Computed values

With HSE06 with spin–orbit coupling, we obtain for holes in the valence band of Cs2ZrSe3 (#63) a maximum power factor divided by relaxation time at room temperature of 16 ×10¹⁰ W/(m K² s), a maximum power factor divided by relaxation time at 600 K of 31 ×10¹⁰ W/(m K² s) and a maximum power factor divided by relaxation time at 900 K of 41 ×10¹⁰ W/(m K² s).
With HSE06 with spin–orbit coupling, we obtain for holes in Pb2O(CO3) (P212121) a maximum power factor divided by relaxation time at room temperature of 6.3 ×10¹⁰ W/(m K² s), a maximum power factor divided by relaxation time at 600 K of 11 ×10¹⁰ W/(m K² s) and a maximum power factor divided by relaxation time at 900 K of 13 ×10¹⁰ W/(m K² s).
Calculations on CB electrons in HT-clinoenstatite MgSiO3 with r²SCAN with spin–orbit coupling yield a maximum power factor divided by relaxation time at room temperature of 2.8 ×10¹⁰ W/(m K² s), a maximum power factor divided by relaxation time at 600 K of 7.7 ×10¹⁰ W/(m K² s) and a maximum power factor divided by relaxation time at 900 K of 14 ×10¹⁰ W/(m K² s).
With HSE06 with spin–orbit coupling, we obtain for holes in the valence band of scheelite-type SrWO4 a maximum power factor divided by relaxation time at room temperature of 14 ×10¹⁰ W/(m K² s), a maximum power factor divided by relaxation time at 600 K of 23 ×10¹⁰ W/(m K² s) and a maximum power factor divided by relaxation time at 900 K of 25 ×10¹⁰ W/(m K² s).
With HSE06 with spin–orbit coupling, we obtain for electrons in chalcopyrite CdGeAs2 (I-42d) a maximum power factor divided by relaxation time at room temperature of 0.77 ×10¹⁰ W/(m K² s), a maximum power factor divided by relaxation time at 600 K of 2.1 ×10¹⁰ W/(m K² s) and a maximum power factor divided by relaxation time at 900 K of 4.8 ×10¹⁰ W/(m K² s).
With r²SCAN with spin–orbit coupling, we obtain for holes in the valence band of RbLi2(NH2)3 (#63) a maximum power factor divided by relaxation time at room temperature of 11 ×10¹⁰ W/(m K² s), a maximum power factor divided by relaxation time at 600 K of 18 ×10¹⁰ W/(m K² s) and a maximum power factor divided by relaxation time at 900 K of 24 ×10¹⁰ W/(m K² s).
With HSE06 with spin–orbit coupling, we obtain for holes in the valence band of Ba3As2P (#189) a maximum PF/τ at room temperature with a Seebeck coefficient of at least 100 μV/K in magnitude of 3.3 ×10¹⁰ W/(m K² s).
Calculations on electrons in Cs2PdSb2 (Cmcm) with HSE06 with spin–orbit coupling yield a maximum power factor divided by relaxation time at room temperature of 15 ×10¹⁰ W/(m K² s), a maximum power factor divided by relaxation time at 600 K of 38 ×10¹⁰ W/(m K² s) and a maximum power factor divided by relaxation time at 900 K of 55 ×10¹⁰ W/(m K² s).
Calculations on holes in the valence band of alpha-quartz-type GaAsO4 (#152) with HSE06 with spin–orbit coupling (remark: The holes are so heavy that they may hop rather than move in bands, which the calculation assumes) yield a maximum power factor divided by relaxation time at room temperature of 14 ×10¹⁰ W/(m K² s), a maximum power factor divided by relaxation time at 600 K of 12 ×10¹⁰ W/(m K² s) and a maximum power factor divided by relaxation time at 900 K of 11 ×10¹⁰ W/(m K² s).
Calculations on holes in the valence band of Ba2SrMoO6 (#87) with r²SCAN with spin–orbit coupling (remark: The holes are so heavy that they may hop rather than move in bands, which the calculation assumes) yield a maximum power factor divided by relaxation time at room temperature of 21 ×10¹⁰ W/(m K² s), a maximum power factor divided by relaxation time at 600 K of 23 ×10¹⁰ W/(m K² s) and a maximum power factor divided by relaxation time at 900 K of 26 ×10¹⁰ W/(m K² s).
With HSE06 with spin–orbit coupling, we obtain for holes in the valence band of Sb2S3 (#12) a maximum power factor divided by relaxation time at room temperature of 6.9 ×10¹⁰ W/(m K² s), a maximum power factor divided by relaxation time at 600 K of 20 ×10¹⁰ W/(m K² s) and a maximum power factor divided by relaxation time at 900 K of 31 ×10¹⁰ W/(m K² s).
Calculations on CB electrons in Hg3CdSe4 (#31) with HSE06 with spin–orbit coupling yield a maximum PF/τ at 900 K with a Seebeck coefficient of at least 100 μV/K in magnitude of 3.6 ×10¹⁰ W/(m K² s).
With r²SCAN with spin–orbit coupling, we obtain for CB electrons in AgInTe2 (#115) (remark: The undoped crystal's own electrons and holes change the coefficient by 10 μV/K or more up to 10¹⁸ per cm³ at 600 K and up to 10¹⁹ at 900 K, and the second set's often at heavier doping and lower temperature too. Those values hang on the gap, and on giving electrons and holes the same relaxation time. r2SCAN usually makes a gap too narrow. HSE06 gives these bands a gap of 0.45 eV) a maximum PF/τ at room temperature with a Seebeck coefficient of at least 100 μV/K in magnitude of 0.64 ×10¹⁰ W/(m K² s) and a maximum PF/τ at 600 K with a Seebeck coefficient of at least 100 μV/K in magnitude of 11 ×10¹⁰ W/(m K² s).
Calculations on electrons in Zn3GaB6PO12 (R3m) with HSE06 with spin–orbit coupling yield a maximum PF/τ at 600 K with a Seebeck coefficient of at least 100 μV/K in magnitude of 8.3 ×10¹⁰ W/(m K² s).
Calculations on CB electrons in SrB2O4 (#60) with r²SCAN with spin–orbit coupling yield a maximum power factor divided by relaxation time at room temperature of 3.1 ×10¹⁰ W/(m K² s), a maximum power factor divided by relaxation time at 600 K of 9.0 ×10¹⁰ W/(m K² s) and a maximum power factor divided by relaxation time at 900 K of 15 ×10¹⁰ W/(m K² s).
Calculations on CB electrons in SrAg2GeSe2S2 (#5) with HSE06 with spin–orbit coupling yield a maximum PF/τ at room temperature with a Seebeck coefficient of at least 100 μV/K in magnitude of 2.5 ×10¹⁰ W/(m K² s), a maximum PF/τ at 600 K with a Seebeck coefficient of at least 100 μV/K in magnitude of 12 ×10¹⁰ W/(m K² s) and a maximum PF/τ at 900 K with a Seebeck coefficient of at least 100 μV/K in magnitude of 29 ×10¹⁰ W/(m K² s).
Calculations on CB electrons in Al7BN8 (#8) with HSE06 with spin–orbit coupling yield a maximum PF/τ at 900 K with a Seebeck coefficient of at least 100 μV/K in magnitude of 16 ×10¹⁰ W/(m K² s).
With r²SCAN with spin–orbit coupling, we obtain for holes in CsCu2ICl2 (P21/m) a maximum power factor divided by relaxation time at room temperature of 4.7 ×10¹⁰ W/(m K² s), a maximum power factor divided by relaxation time at 600 K of 5.0 ×10¹⁰ W/(m K² s) and a maximum power factor divided by relaxation time at 900 K of 5.2 ×10¹⁰ W/(m K² s).
With HSE06 with spin–orbit coupling, we obtain for holes in the valence band of alpha-V2O5 (#59) a maximum power factor divided by relaxation time at room temperature of 17 ×10¹⁰ W/(m K² s), a maximum power factor divided by relaxation time at 600 K of 39 ×10¹⁰ W/(m K² s) and a maximum power factor divided by relaxation time at 900 K of 54 ×10¹⁰ W/(m K² s).
With HSE06 with spin–orbit coupling, we obtain for CB electrons in ScSb3S6 (#11) a maximum power factor divided by relaxation time at room temperature of 5.6 ×10¹⁰ W/(m K² s), a maximum power factor divided by relaxation time at 600 K of 10 ×10¹⁰ W/(m K² s) and a maximum power factor divided by relaxation time at 900 K of 15 ×10¹⁰ W/(m K² s).
With HSE06 with spin–orbit coupling, we obtain for holes in Ba5Au2O8 (I4/mmm) a maximum power factor divided by relaxation time at room temperature of 8.9 ×10¹⁰ W/(m K² s), a maximum power factor divided by relaxation time at 600 K of 21 ×10¹⁰ W/(m K² s) and a maximum power factor divided by relaxation time at 900 K of 27 ×10¹⁰ W/(m K² s).
With HSE06 with spin–orbit coupling, we obtain for CB electrons in inverse perovskite Ba3SiO a maximum PF/τ at room temperature with a Seebeck coefficient of at least 100 μV/K in magnitude of 2.8 ×10¹⁰ W/(m K² s) and a maximum PF/τ at 600 K with a Seebeck coefficient of at least 100 μV/K in magnitude of 15 ×10¹⁰ W/(m K² s).
With r²SCAN with spin–orbit coupling, we obtain for CB electrons in double perovskite Ba2MgMoO6 a maximum power factor divided by relaxation time at room temperature of 16 ×10¹⁰ W/(m K² s), a maximum power factor divided by relaxation time at 600 K of 39 ×10¹⁰ W/(m K² s) and a maximum power factor divided by relaxation time at 900 K of 51 ×10¹⁰ W/(m K² s).
With HSE06 with spin–orbit coupling, we obtain for CB electrons in BaRh2Ge2 (#139) a maximum power factor divided by relaxation time at room temperature of 0.0034 ×10¹⁰ W/(m K² s), a maximum power factor divided by relaxation time at 600 K of 0.064 ×10¹⁰ W/(m K² s) and a maximum power factor divided by relaxation time at 900 K of 0.36 ×10¹⁰ W/(m K² s).